Computed values

Formula	System	Theory	Remark	Result
the gas-phase reaction Rh(dmap)3 + H2 → RhH(dmap)2 + Hdmap	dmap: 1-dimethylamino-2-propoxo	PBE0-D3(BJ)	not checked against measurements; oxidative addition wasn't searched	single-step enthalpy of the transition state relative to separated reactants at 298 K 59.1 kJ mol⁻¹; activation entropy at 298 K and 1 bar for a single step, relative to separated reactants -95 J/(mol K)
bare W(110)	reaction SiH3(NiPr2) → SiH2(NiPr2)* + H* (SiH3(NiPr2) = (diisopropylamino)silane) at a full inhibitor layer of butanethiol (bound by BuSH → C4H9* + S* + ½ H2; 2.7 per nm²), 1.48 nm² cell	optB88-vdW//r2SCAN+rVV10	not checked against measurements; the inhibitors move aside, over an unknown barrier	reaction energy before product desorption, relative to the separated reactants -2.19 eV
gas-phase electron-impact dissociative ionization e + LuI3 → LuI2⁺ + I + 2e	-	ωB97M-V//ωB97X-D3(BJ)	not checked against measurements	reaction threshold energy from thermochemistry at 0 K 10.52 eV
elementary step Si2H6* + I* → SiH3SiH2* + HI* on Cu(111)	-	rev-vdW-DF2	not checked against measurements; an adsorbate has partly split	energy change of the surface reaction, each species adsorbed on its own 1.46 eV
the reaction CH3NHC* → CH2NHC* + H* on Ni-terminated δ-Ni2Si(100) (axes b < a < c)	-	harmonic transition-state theory on RPBE//rev-vdW-DF2	-	log₁₀ of the forward rate constant kf (s⁻¹) at 200 °C 3.5; log₁₀ of the forward rate constant kf (s⁻¹) at 300 °C 5.2; log₁₀ of the forward rate constant kf (s⁻¹) at 400 °C 6.3; log10 kb (s⁻¹ per site, unit coverages) at 300 °C 11.4
elementary step CHCHCHC* + O* → CCHCHC* + OH* on Rh(111)	-	r2SCAN+rVV10//rev-vdW-DF2	the same calculation in rev-vdW-DF2 missed its lab check; the slab's lower magnetic state isn't used	activation energy Ea (reference: reactants adsorbed separately) 1.43 eV
Mo atom inserted into amorphous Zr2Al2O7	q = +6, average of the lowest-energy sites of the cells	r2SCAN meta-GGA	this method missed its lab check; a learned potential made the glass	distance from Mo to its nearest neighbor 1.75 Å
an isolated pair of neutral Li and As atoms	lowest electronic state found	scalar-relativistic r2SCAN	-	energy of the second-lowest electron configuration found relative to the lowest at r = 1.3 Å 0.78 eV; energy of the second-lowest electron configuration found relative to the lowest at r = 1.4 Å 0.07 eV; energy of the second-lowest electron configuration found relative to the lowest at r = 1.5 Å 0.52 eV; energy of the second-lowest electron configuration found relative to the lowest at r = 1.6 Å 0.74 eV; energy of the second-lowest electron configuration found relative to the lowest at r = 1.8 Å 0.10 eV; energy of the second-lowest electron configuration found relative to the lowest at r = 2 Å 0.30 eV
amorphous Ga-Zn-O with Ga:Zn = 2:1	O vacancy (charge +1; the missing O was bonded to 2 Ga and 1 Zn; nearest metals Ga at 1.9 Å, Zn at 2.0 Å, Ga at 2.2 Å, Ga at 3.2 Å and Ga at 3.5 Å)	LAK on r2SCAN geometries	not checked against measurements; a learned potential made the glass; this form is never the stable one in HSE06	standard deviation σ of the entire In, Ga and H hyperfine pattern in ESR 114.1 mT; standard deviation of the complete electron paramagnetic resonance line shape from hyperfine coupling to all indium, gallium and hydrogen nuclei but the single largest contributor 2.6 mT; spin participation ratio (as a fraction of a cell of about 170 atoms) 0.030
Sc(cyclo[CCHCHCHCH]) adsorbed on Al/Sc-terminated Al3Sc(111)	-	rev-vdW-DF2	-	minimum adsorbate–surface Sc–Al distance 2.70 Å; shortest bond from adsorbate Sc to surface Sc 3.37 Å; minimum adsorbate–surface C–Al distance 2.15 Å; minimum adsorbate–surface C–Sc distance 2.48 Å; minimum adsorbate–surface H–Sc distance 2.23 Å; longest intra-adsorbate Sc-C bond length 2.49 Å
wurtzite ZnO with Li on 8.33% of the cation sites and Ga on 8.33% of the cation sites	stress-free, one quasi-random Zn40Li4Ga4O48 cell, single domain	DFT-LDA	not checked against measurements	piezoelectric tensor component e33 1.31 C m⁻²; piezoelectric tensor component e31 -0.69 C m⁻²; piezoelectric tensor component e15 -0.51 C m⁻²; piezoelectric stress constant e31,f of a clamped thin film -1.37 C m⁻²
Si–O bond-breaking step in the wet etching of SiO2 (modeled by the Si(OSiH3)(OH)2-OSiH3 cluster) by CH3COOH(aq)	3 additional explicit water molecules, 1 M etchant, associative mechanism	r2SCAN-D4/SMD//B3LYP-D4	this method missed its lab check	ΔG‡ at 25 °C (maximum rise in G from the reactants or any prior minimum) 76.5 kJ mol⁻¹; log10 of the reaction rate per bond in 1/s from the Eyring equation at 25 °C with 1 M etchant -0.6
[Ni(C2H8N2)(H2O)4]²⁺(aq) ⇌ [Ni(C2H8N2)(OH)(H2O)3]⁺(aq) + H⁺(aq)	ligand, in any protonation state: ethylenediamine	ωB97M-V/SMD//B3LYP-D4 with no outer waters and a literature proton hydration energy	this method missed its lab check; the method's mean absolute error on like measurements is 4.1 log units	pKa value at 25 °C 11.6; ΔG°_rxn(25 °C) 66.0 kJ mol⁻¹
the gas-phase dissociative ionization e⁻ + SnS2 → SnS + S⁺ + 2 e⁻	-	r2SCAN-D4//ωB97X-D3(BJ)	not checked against measurements	reaction threshold energy from thermochemistry at 0 K 12.89 eV
Si3N4/Al0.25Ga0.75N stack with interfaces on the polar Al0.25Ga0.75N faces	Si atom (bonded to 1 H at 1.48 Å and 3 N at 1.75 to 1.81 Å; 1.0 Å into the amorphous Si3N4 from the interface at the N face (000-1) of Al0.25Ga0.75N) in a stack	HSE06 ΔSCF	atoms' shifts narrowly missed their lab check; one small model of the interface; the frozen core made Si's shifts 12% too large in test molecules	Si 2p chemical shift from the average binding energy in the bulk-like region of the amorphous Si3N4 -0.14 eV
the gas-phase dissociation La(iPrCp) → La + iPrCp	-	PBE0-D3(BJ)//ωB97X-D3(BJ)	not checked against measurements; a ground state's spin is unsure; an atom's spin-orbit lowering may be too small	BDE at 0 K 4.03 eV
Nb	-	LAK	not checked against measurements	ρ₀ × λ, isotropic constant electron mean free path 4.02 ×10⁻¹⁶ Ω m²
gaseous GaH2(NHtBu)	name: (tert-butylamido)dihydridogallium	ωB97M-V without VV10//ωB97X-D3(BJ)	-	permanent dipole moment 0.98 D
bare NiAl(110) surface	C atom (bonded to N and 2 C; 3.8 Å above the adsorbate-free surface's top heavy atom) of intact adsorbed benzotriazole, adsorbed at a surface density of 1.08 × 10¹⁴ per cm²	r2SCAN+rVV10	-	internuclear distance of the carbon-nitrogen bond 1.37 Å; minimum bond distance r_min(C–C) 1.39 Å; longest C–C bond length 1.41 Å
InGaZnO4 (amorphous, low density, 5.53 g/cm³)	In atom (bonded to 5 O; 3.95 Å from the defect) at interstitial H (charge +1; as a hydroxyl; nearest metals Zn at 2.5 Å, Ga at 2.7 Å, In at 2.8 Å, Zn at 2.9 Å and Zn at 3.0 Å)	LAK on r2SCAN geometries	such values missed their lab check, which had only other elements; a learned potential made the glass	C_Q(¹¹⁵In) 300 MHz
[Ga(HO2)(H2O)5]2+ in water	octahedral, singlet, ligand bound by 1 O, protonated at O; ligand, in any protonation state: peroxide	B3LYP-D4/C-PCM with 12 explicit outer waters	-	⟨r(Ga–O_lig)⟩ 1.981 Å; mean Ga–O(aqua) distance 2.009 Å; number of solute–outer water hydrogen bonds with the solute as donor 10; no. of H-bonds accepted from outer H₂O 2
neon–tantalum neutral-atom pair in isolation	lowest electronic state identified	scalar-relativistic r2SCAN	-	energy of the second-lowest electron configuration found relative to the lowest at r = 0.6 Å 0.64 eV; energy of the second-lowest electron configuration found relative to the lowest at r = 0.8 Å 0.06 eV; energy of the second-lowest electron configuration found relative to the lowest at r = 1.2 Å 0.51 eV; energy of the second-lowest electron configuration found relative to the lowest at r = 1.3 Å 0.10 eV; energy of the second-lowest electron configuration found relative to the lowest at r = 1.4 Å 0.64 eV; energy of the second-lowest electron configuration found relative to the lowest at r = 1.5 Å 0.38 eV
amorphous phase of In-Ga-Zn-O with 5:1:3 cation stoichiometry	O atom (bonded to 4 In; 3.78 Å from the defect) at an O vacancy (charge 0; the missing O was bonded to 3 In and 1 Zn; nearest metals In at 1.7 Å, In at 1.8 Å, In at 2.7 Å, Zn at 2.7 Å and In at 3.6 Å)	r2SCAN meta-GGA	such values missed their lab check; a learned potential made the glass	¹⁷O quadrupole coupling constant (C_Q) 4.26 MHz; quadrupolar asymmetry parameter ηQ 0.18
aqueous-phase [CuF3(H2O)3]−	octahedral, one unpaired electron	ωB97M-V/SMD//B3LYP-D4 with 12 explicit outer waters	-	summed IAO partial charge of the outer waters -0.14 e